Simulation summary

GaNbSi (space group Cmcm, orthorhombic) was studied in r2SCAN, where its crystal density equals 6.85 g/cc, its formation energy with respect to competing phases equals -4 meV atom⁻¹, its E_coh equals 5.13 eV/atom and its density of states at the Fermi energy equals 0.22 per eV per atom.
Within r2SCAN+rVV10, K6Na2LiSb3Se6S6 (space group Fmm2) is found to have a crystal density of 3.36 g/cc and an E_coh of 3.19 eV/atom.
Pd2Li2H3 (space group Cmmm, orthorhombic) was studied in r2SCAN, where its crystal density equals 6.27 g/cc, its formation energy with respect to competing phases equals 12 meV atom⁻¹, its E_coh equals 3.01 eV/atom and its density of states at the Fermi energy equals 0.13 per eV per atom.
Within r2SCAN, AlIn7O12 (space group I4_1/acd, tetragonal) is found to have a crystal density of 6.65 g/cc, a formation energy with respect to competing phases of 39 meV atom⁻¹ and an E_coh of 4.70 eV/atom.
GaBi2AsTe6 (space group R-3, rhombohedral) was studied in r2SCAN+rVV10, where its crystal density equals 6.53 g/cc, its formation energy with respect to competing phases equals 19 meV atom⁻¹ and its E_coh equals 2.84 eV/atom.
Within r2SCAN, Zn5As2S10 (space group C222, orthorhombic) is found to have a crystal density of 3.60 g/cc, a formation energy with respect to competing phases of 103 meV atom⁻¹ and an E_coh of 3.03 eV/atom.
FeCd3Se4 (space group Pmm2, orthorhombic) was studied in r2SCAN, where its crystal density equals 5.42 g/cc, its formation energy with respect to competing phases equals 44 meV atom⁻¹ and its E_coh equals 2.88 eV/atom.
Within r2SCAN, Nb2ZrC3 (space group I4/mmm, tetragonal) is found to have a crystal density of 7.34 g/cc, an E_coh of 7.65 eV/atom and a density of states at the Fermi energy of 0.319 per eV per atom.
KRh2VO6 (space group Cmc21) was studied in r2SCAN+U, where its crystal density equals 4.42 g/cc and its formation energy with respect to competing phases equals 99 meV atom⁻¹.
Within r2SCAN+U, Mn3CaO4 (space group Pm-3m, cubic) is found to have a crystal density of 4.80 g/cc and a formation energy with respect to competing phases of 33 meV atom⁻¹.
In4Se (space group I4/m, tetragonal) was studied in r2SCAN+rVV10, where its crystal density equals 7.03 g/cc, its formation energy with respect to competing phases equals 115 meV atom⁻¹, its E_coh equals 2.80 eV/atom and its density of states at the Fermi energy equals 0.38 per eV per atom.
Y2O2Te (space group I4/mmm) was studied in r2SCAN, where its crystal density equals 5.84 g/cc and its E_coh equals 6.49 eV/atom.